GGA-PBEsol gives a bismuth-for-vanadium substitution (site 2 of 2) in V$_{3}$Zr$_{3}$C (Fd-3m) (1 out of 12) a density of electronic states g(E) within roughly 0.4 eV on either side of the Fermi level of 1.169 states/eV per atom.

HSE predicts that TaFePd14 (P4/mmm) has a density of electronic states g(E) within roughly 0.4 eV on either side of the Fermi level of 0.540 states/eV per atom, a spin polarization P close to the Fermi level of -28.73 % and a largest on-site spin moment of 3.845 μ_B.